DFT results

InGaAl3P5 [P1], Ge substituting for Al (site 2 of 3), 1 in 12 | HSE06 (remark: doubtful: it includes the strain energy of another functional's geometry) | substitution energy: 2.54 eV
Cs2NaTiCl6 [Fm-3m] | GGA-PBEsol | volume per atom: 27.3 A^3/atom
Sb4As2TeSe3 [Cm] | r2SCAN+D3(BJ) | D(E) averaged from about 0.4 eV below to about 0.4 eV above E_F: 0.081 states/eV per atom | ΔE_mix vs. C2/m Sb2AsTe2 and C2/m Sb2AsSe2: 12.15 meV per atom
Mg5MnS6 [C2/m], substitutional Bi on the Mn site, 1 in every 4 substituted | r²SCAN | calculated max. energy gap near E_F: 2.089 eV | calculated highest occupied to lowest unoccupied eigenvalue gap: 0.000 eV
Nb6WAl [Pm-3] | r2SCAN+D3(BJ) | D(E) averaged from about 0.4 eV below to about 0.4 eV above E_F: 0.777 states/eV per atom
NaAg2Cl3 [I4/mmm], (1 0 0) face, thickness t = 7.8 Å | HISS | calculated band gap: 3.86 eV
GeSiO4 [P21/c], (0 0 1) face, thickness t = 7.0 Å | r²SCAN | average nearest-neighbor distance: 1.695 Å | slab thickness between the outermost nuclei: 6.497 Å | shortest interatomic contact: 1.618 Å
SrAg2GaSn [I4mm], neutral Ga antisite on the Ag site, 25 atoms/cell | HSE06 | D(E) averaged from about 0.4 eV below to about 0.4 eV above E_F: 0.329 states/eV per atom
La2RuN3 [Immm], substitutional O on the N site (next to 2 Ru), 1 in every 15 substituted | HSE06 (remark: doubtful: the run may have ended in a false, metastable or unconverged electronic or spin state) | substitution energy: -3.32 eV
Cd3STe2 [P3m1], substitutional Ag on the Cd site (next to 1 S and 3 Te), dopant: Ag, 3.7% | r²SCAN | cell parameter a: 4.455 Å | lattice parameter c: 11.03 Å | average of the 4 shortest interatomic distances from the doping site: 2.697 Å | relative change in volume per atom: -0.571 %
MgCd2Se2Te [P3m1], (11-20) face, thickness t = 6.6 Å | r²SCAN | valence band maximum below the vacuum level: 5.84 eV
2H-niobium ditelluride [P63/mmc] | r2SCAN+rVV10 | D(E) averaged from about 0.2 eV below to about 0.2 eV above E_F: 0.890 states/eV per atom
CsCl-type YAl, (1 1 0) face, thickness t = 10.1 Å | MACE-MPA-0 (machine-learned potential) | surface energy σ: 1.14 J m⁻²
HfTaC2 [P4/nmm] | MACE-MPA-0 (machine-learned potential) | volume per atom: 11.8 A^3/atom
MgCdHf2Pt3 [Pm] | r2SCAN+SOC (remark: doubtful: it includes the strain energy of another functional's geometry) | formation enthalpy: -0.86 eV atom⁻¹
ZrAuAl2 [P4/mmm], neutral Au vacancy, 32 atoms/cell | r²SCAN | D(E) averaged from about 0.4 eV below to about 0.4 eV above E_F: 0.427 states/eV per atom
Hf3N4 (hafnium(IV) nitride) [C2/m], (0 0 1) face, thickness t = 16.2 Å | HSE06 | valence band maximum below the vacuum level: 5.82 eV
IrCu2O5 [C2/c], substitutional S on the O site (2-fold site), 1 in every 30 substituted | HSE06 | D(E) averaged from about 0.4 eV below to about 0.4 eV above E_F: 0.354 states/eV per atom
AsTeS2 [P1], substitutional I on the S site (site 1 of 4), dopant: I, 6.25% | rVV10 | calculated highest occupied to lowest unoccupied eigenvalue gap: 0.000 eV
NbMo3As6 [Cm], neutral Nb-on-Mo antisite (next to 6 As), 30-atom cell | r²SCAN | D(E) averaged from about 0.4 eV below to about 0.4 eV above E_F: 0.413 states/eV per atom
SrTiO3 [R-3], (10-11) surface, 13.3 Å film | GGA-PBEsol | E_vac − E_CBM: 1.21 eV [measured: SrTiO3 (Pm-3m): electron affinity = 3.9 eV]
ZrNb2CN2 [P-3m1], substitutional Pb on the Zr site, 1 in every 4 substituted | optB86b-vdW (remark: doubtful: it includes the strain energy of another functional's geometry) | substitution energy: 6.43 eV
PdAuAg [C2] | PET-MAD-S 1.6 (machine-learned potential) | formation enthalpy: -0.09 eV atom⁻¹
Sr2AgZn4Ga3 [C222], substitutional Pb on the Ga site (5-fold site), 1 in every 9 substituted | r²SCAN | D(E) averaged from about 0.4 eV below to about 0.4 eV above E_F: 0.389 states/eV per atom